Computed values

With DFT (r2SCAN), we obtain for tetragonal NbYAsO (space group P4/nmm) a formation energy of -2.12 eV/atom.

Calculations on CuNiS2 (space group I-42d) with DFT (r2SCAN) yield a formation energy of -0.36 eV/atom.

Calculations on LiSrTlSn (space group R3m) with DFT (r2SCAN) yield a formation energy of -0.54 eV/atom.

Calculations on orthorhombic La5Si2As2 (space group Cmce) with r2SCAN+rVV10 yield a formation energy of -1.20 eV/atom.

Calculations on tetragonal ordered Hg0.5Zn0.5Cl (space group I4/mcm) with r2SCAN+rVV10 yield a formation energy of -0.91 eV/atom.

With r2SCAN+U, we obtain for triclinic Cu2CoTi3P6O24 (space group P1) a formation energy of -2.44 eV/atom.

With DFT (r2SCAN), we obtain for Fe2P-type FeMnP a formation energy of -0.54 eV/atom.

With r2SCAN+U, we obtain for rhombohedral copper ruthenium oxide (Cu3RuO6) (space group R-3) a formation energy of -0.80 eV/atom.

With DFT (r2SCAN), we obtain for Y4AsSe3 (space group Cmmm) a formation energy of -2.00 eV/atom.

Calculations on rhombohedral lithium uranium selenide (Li8USe6) (space group R-3) with DFT (r2SCAN) yield a formation energy of -1.46 eV/atom.

With r2SCAN+rVV10, we obtain for Li3Y3TiTe8 (space group R-3m) a formation energy of -1.35 eV/atom.

Calculations on monoclinic intermetallic Sr3Zn4Ga2 (space group C2/m) with DFT (r2SCAN) yield a formation energy of -0.36 eV/atom.